gaseous (tert-butylimido)tris(diethylamido)tantalum (Ta(NtBu)(NEt2)3), C atom (bonded to 2 H, N and C; one of 6 alike), isolated molecule by r2SCAN on r2SCAN+rVV10 geometries → Bader charge of C (ground state) 0.40 e, Bader charge of C (with the core hole, counting its charge) -0.72 e, range of the initial-state C 1s shifts over the like atoms (highest less lowest) 0.40 eV
gaseous TaH2F3⁻, doublet, anion of: trifluorodihydridotantalum by ωB97X-D3(BJ) → lowest Hirshfeld spin population on one F atom 0.01, highest Hirshfeld spin population on one F atom 0.02
excess hydrogen atom in a-WSi2, in one cell, at the most stable site, with nearby atoms W 1.78, Si 1.79, Si 2.55 Å away, without zero-point energy by PBEsol on rescaled r2SCAN geometries (remark: not checked against measurements; a learned potential made the glass) → solution energy at the most stable site (per atom, from H2 gas) -0.19 eV
O at an interstitial site in amorphous In-Ga-Zn oxide (In:Ga:Zn = 2:1:3 at. ratio), at a site where it rests at charge 0 as a peroxide ion, with O bonded to In at 2.16 Å, In at 2.25 Å, In at 2.29 Å, and O bonded to Zn at 2.07 Å, Zn at 2.10 Å by r2SCAN meta-GGA (remark: a learned potential made the glass; not checked against measurements, and a related check on crystals missed; a single hole may be bound too weakly; one site in one model; a lower form of another sort isn't counted) → transition level below conduction band (0/-1) 0.30 eV, transition level above valence band (0/-1) 0.83 eV
gaseous Co(CO)2(NO)(thf), thf: tetrahydrofuran by PBE0-D3(BJ) → Co-C distance (centre to ligand) 1.799 Å, Co-N distance (centre to ligand) 1.691 Å, Co-O distance (centre to ligand) 2.108 Å, intrinsic atomic orbital charge on the central Co 0.75 e, Bader charge on the central Co 0.82 e
amorphous phase of In-Ga-Zn-O with 4:2:3 cation stoichiometry, O atom (neighbours In at 2.10 Å (which has 5 O), In at 2.11 Å (5 O), In at 2.17 Å (6 O); H at 2.09 Å; 2.09 Å from the defect) at interstitial H (charge 0; as H on metal; nearest metals Zn at 1.8 Å, Ga at 2.6 Å, Zn at 2.8 Å, In at 2.8 Å and In at 3.1 Å) by HSE06 on r2SCAN geometries (remark: a learned potential made the glass; the structure isn't a minimum in HSE06; this form is never the stable one in HSE06) → net s spin on the atom (in its PAW sphere) 0.006 electrons, net p spin on the atom (in its PAW sphere) 0.077 electrons
amorphous Si3N4 with 4.3 NH2 and 4.3 NH per nm², carrying the product of Mo(C6H6)2 → Mo(C6H6)* + C6H6, reaction Mo(C6H6)* + H2 → Mo(H2)* + C6H6 (with the co-reactant's H-H bond parted), at a gas pressure of 10 Pa, in a 1.16 nm² simulation cell by transition-state theory on optB88-vdW//r2SCAN+rVV10 (remark: not checked against measurements; a higher saddle may lie on the way; a lower path may exist; a structure isn't fully relaxed; includes a rearrangement of the surface; its edge-sharing tetrahedra may be unusually reactive; its electronic state is in doubt; one patch of a glass that a learned potential made; the adsorbed molecule has a nearly broken bond; the adsorbed product is no minimum; the precursor's own reaction is doubtful; the products lie above the transition state; the saddle may be that of another motion; the slab has a lower form; with estimated vibrations) → log10 of the net rate per site in s⁻¹, ignoring competing reactions (150 °C) -21.3, log10 of the net rate per site in s⁻¹, ignoring competing reactions (250 °C) -16.8, log10 of the net rate per site in s⁻¹, ignoring competing reactions (350 °C) -13.7, log10 of the net rate per site in s⁻¹, ignoring competing reactions (450 °C) -11.5
gas-phase ligand exchange IrCp(CO)2 + Al(CH3)3 → Ir(CH3)(CO)2 + Al(CH3)2Cp by transition-state theory with Eckart tunneling on ωB97M-V//ωB97X-D3(BJ) (remark: not checked against measurements; one step's saddle wasn't found in DFT) → log10 of the rate constant in cm³ molecule⁻¹ s⁻¹ (100 °C, high-pressure limit) -32.0, log10 of the rate constant in cm³ molecule⁻¹ s⁻¹ (200 °C, high-pressure limit) -27.5, log10 of the rate constant in cm³ molecule⁻¹ s⁻¹ (300 °C, high-pressure limit) -25.3, log10 of the rate constant in cm³ molecule⁻¹ s⁻¹ (400 °C, high-pressure limit) -23.7
the aqueous equilibrium [Cu(H2O)4]⁺ + C2H3N3 ⇌ [Cu(C2H3N3)(H2O)2]⁺ + 2 H2O, ligand, in any protonation state: 1,2,4-triazole by ωB97M-V/SMD//B3LYP-D4 with 12 explicit outer waters plus a DLPNO-CCSD(T) correction found without them (remark: the same calculation in ωB97M-V/SMD missed its lab check; the method's mean absolute error on like measurements is 2.3 log units; a structure keeps a stray imaginary mode) → log10 of the binding constant at 25 °C 6.6
pseudomorphic W/TiN(111) with a clean, Ti-terminated substrate by r2SCAN+rVV10 (remark: this method missed its lab check on wetting; the slab's magnetism may be an artefact) → energy per atom to add monolayer 1 from the unstrained bulk metal (negative if it wets) 0.96 eV, energy per atom to add monolayer 2 from the unstrained bulk metal 0.12 eV, energy per atom to add monolayer 3 from the unstrained bulk metal 0.51 eV, change in surface energy from the first monolayer, against the bulk metal 1.98 J/m², binding energy per atom of the first monolayer against free atoms (positive if bound) 7.40 eV
overall ALD reaction MoCl4(g) + 2 CH3CH2OH(g) → Mo(s) + 2 CH3CHO(g) + 4 HCl(g) by ωB97M-V with measured sublimation enthalpies (remark: this method missed its lab check) → reaction enthalpy at 298 K 0.92 eV
elementary step Mo(OH)N* + H* → MoN* + H2O* on β-Mo2N(001) with mixed Mo/N termination by harmonic transition-state theory on rev-vdW-DF2 (remark: this method missed its lab check on barriers; the program warned about an electronic state; the saddle is only one stage's, and another may be higher; DFT didn't follow the whole path) → log10 of the forward rate constant in s⁻¹ (200 °C, per site at unit coverages) -12.0, log10 of the forward rate constant in s⁻¹ (300 °C, per site at unit coverages) -7.5, log10 of the forward rate constant in s⁻¹ (400 °C, per site at unit coverages) -4.4, log10 of the backward rate constant in s⁻¹ (300 °C, per site at unit coverages) 7.2
3C-carborundum [#216], P atom occupying a C lattice site, atoms exchanged with reservoirs of the pure elements by HSE06 hybrid DFT (remark: not checked against measurements) → formation energy with Fermi level in mid gap 1.18 eV, most stable charge with Fermi level in mid gap 1 e, formation energy with Fermi level at valence band top (charge +1) 0.07 eV
gas-phase reaction VCl3(NCO) → VCl3 + NCO by a collision-limit estimate on ωB97M(2)//PBE0-D3(BJ) (remark: not checked against measurements) → log10 of an upper bound on the high-pressure rate constant in s⁻¹ (200 °C) -18.4, log10 of an upper bound on the high-pressure rate constant in s⁻¹ (300 °C) -12.0, log10 of an upper bound on the high-pressure rate constant in s⁻¹ (400 °C) -7.5
amorphous In-Ga-Zn oxide (In:Ga:Zn = 1:3:2), Ga atom (bonded to 4 O; 3.44 Å from the defect) at an O vacancy (charge 0; the missing O was bonded to 1 In, 1 Ga and 2 Zn; nearest metals Ga at 1.5 Å, Zn at 1.5 Å, Zn at 2.3 Å, In at 2.7 Å and Ga at 3.4 Å) by HSE06 on r2SCAN geometries (remark: such values missed their lab check; a learned potential made the glass; the sign means little, as η is near 1) → quadrupole coupling C_Q of ⁷¹Ga 16.7 MHz
the gas-phase reaction AlCl3(NHMe2) → AlCl3 + HNMe2 by a collision-limit estimate on ωB97M-V//PBE0-D3(BJ) (remark: not checked against measurements) → log10 of an upper bound on the high-pressure rate constant in s⁻¹ (200 °C) -1.5, log10 of an upper bound on the high-pressure rate constant in s⁻¹ (300 °C) 2.0, log10 of an upper bound on the high-pressure rate constant in s⁻¹ (400 °C) 4.5